Calculated properties

compound & space group & system & method & remark & net unpaired spin inside the atomic Voronoi polyhedron [electrons] \\
\hline
HfO2 & Pca21 & Si on Hf's site next to Ti on Hf's site, charge +1, spin 1/2, about C1 symmetry, nucleus: Hf with 7 O at 2.00 to 2.58 Å, 2.58 Å from the atom with the most spin & DD-PBE0 on HSE06 geometries & a lower, rearranged state exists; the electron may be partly the host's own & -0.003 \\
3C-SiC & - & copper substituting for silicon, 3C polytype, charge -1, spin 1, about C3v symmetry, nucleus: Si with 4 C at 1.86 to 1.90 Å, 3.06 Å from the atom with the most spin, mean of 6 alike & PBEsol on HSE06 geometries & - & 0.017 \\
monoclinic ZrO2 & P21/c & Nb on Zr's site next to interstitial H, charge +1, spin 1/2, about C1 symmetry, nucleus: Zr with 7 O at 2.05 to 2.26 Å, 3.41 Å from the atom with the most spin & r2SCAN on HSE06 geometries & - & 0.012 \\
diamond cubic Si & Fd-3m & silver at a substitutional site, charge +1, spin 1, about Cs symmetry, nucleus: Si with 3 Si at 2.33 to 2.36 Å and 1 Ag at 2.47 Å, 4.12 Å from the atom with the most spin, mean of 2 alike & DD-PBE0 on HSE06 geometries & the ground state is unsure & 0.247 \\
ordered Hf0.5Zr0.5O2 & Pc & magnesium substituting for hafnium adjacent to titanium substituting for hafnium, polar orthorhombic phase, Hf and Zr in alternate (001) planes, charge -1, spin 1/2, about C1 symmetry, nucleus: Hf with 7 O at 2.02 to 2.28 Å, 2.28 Å from the atom with the most spin & PBEsol on HSE06 geometries & this charge is never the stable one & -0.010 \\
HfSiO4 & I41/amd & B on Si's site next to interstitial H, charge +1, spin 1/2, about C1 symmetry, nucleus: Hf with 8 O at 2.05 to 2.33 Å, 2.33 Å from the atom with the most spin & DD-PBE0 on HSE06 geometries & - & -0.006 \\
zinc-blende GaAs & - & oxygen substituting for arsenic adjacent to silicon substituting for gallium, charge +1, spin 1/2, about C1 symmetry, nucleus: Ga with 3 As at 2.40 to 2.42 Å, 4.14 Å from the atom with the most spin & PBEsol on HSE06 geometries & this charge is never the stable one & 0.092 \\